Simulation summary

| Formula | Space group | System | Theory | Remark | Total spin magnetic moment of the cell [μ_B] | Highest spin magnetic moment among all atomic sites [μ_B] |
|---|---|---|---|---|---|---|
| CoNiCuSi (cobalt nickel copper silicide) | F-43m, No. 216 | manganese atom occupying a cobalt lattice site, 1 in 8 | DFT-PBEsol | doubtful | 0.000 | 0.000 |